bare Si(100) p(2x2) slab with tilted dimers, recoil ejection of Si from the surface, kick 25° from the outward normal at a random open azimuth to the Si atom, which has 3 Si-Si bonds to the surface and is outermost, 1.18 nm² cell at 0 K
functional: r²SCAN
remark: this method missed its lab check on differences between elements' cohesive energies
energy required to fully detach neutral Si without re-optimisation of any atomic positions: 6.34 eV

bare α-Al2O3(0001), recoil ejection of Al from the surface, kick 25° from the outward normal at a random open azimuth to the Al atom, which has 3 Al-O bonds to the surface and is outermost, 1.37 nm² cell at 0 K
functional: r2SCAN+rVV10 on r2SCAN geometries
remark: not checked against measurements
energy required to fully detach neutral Al without re-optimisation of any atomic positions: 14.54 eV

hydroxylated monoclinic HfO2(-111), with 2.3 terminal OH and 2.3 bridging OH per nm², recoil ejection of OH from the surface, outward momentum normal to the surface imparted to the entire OH moiety, attached via 1 O–Hf bond with its O lying 0.57 Å beneath the topmost atom, 1.31 nm² simulation cell, 0 K
functional: RPBE on r2SCAN geometries
remark: not checked against measurements
unrelaxed removal energy of neutral OH (all atoms fixed): 5.52 eV

(100)-oriented Si₀.₅Ge₀.₅ (2×1 reconstruction, starting termination of one H per dimer atom, subsequent HF uptake of 3.3 nm⁻²), recoil ejection of SiF3 from the surface, outward momentum normal to the surface imparted to the entire SiF₃ moiety, attached via 1 Si–Ge bond with its Si lying 1.40 Å beneath the topmost atom, 1.22 nm² simulation cell, 0 K
functional: r2SCAN+rVV10 on r2SCAN geometries
remark: not checked against measurements
unrelaxed removal energy of neutral SiF₃ (all atoms fixed): 3.21 eV

α-cristobalite SiO2(101) with 2.4 OSiMe3 and 2.4 OH per nm², recoil ejection of CH3 from the surface, outward momentum normal to the surface imparted to the entire CH₃ moiety, attached via 1 C–Si bond with its C lying 1.00 Å beneath the topmost atom, 1.63 nm² simulation cell, 0 K
functional: r2SCAN+rVV10 on r2SCAN geometries
remark: not checked against measurements
unrelaxed removal energy of neutral CH₃ (all atoms fixed): 4.36 eV

Si₃N₄ (amorphous, with F and NH, rearranged), recoil ejection of NH from the surface, NH with 2 N-Si bonds to the surface given a translational kick straight out along the normal, its N starting 0.68 Å under the highest atom, in a 1.16 nm² cell at 0 K
functional: RPBE on r2SCAN geometries
remark: not checked against measurements; a learned potential made the glass
unrelaxed removal energy of neutral NH (all atoms fixed): 6.34 eV

bare NiO(100), recoil ejection of O from the surface, kick along the outward normal to the O atom, which has 5 O-Ni bonds to the surface and is outermost, 1.38 nm² cell at 0 K
functional: r²SCAN
remark: not checked against measurements
energy required to fully detach neutral O without re-optimisation of any atomic positions: 6.92 eV

initially clean Cu(111) surface with H at a coverage of 6.1 × 10¹⁴ cm⁻², recoil ejection of H from the surface, H recoil perpendicular to and away from the surface, outermost site, 3 H–Cu surface bonds, cell area 0.66 nm², 0 K
functional: PBEsol on r2SCAN geometries
remark: the same calculation in r2SCAN missed its lab check on differences between elements' cohesive energies
energy required to fully detach neutral H without re-optimisation of any atomic positions: 2.81 eV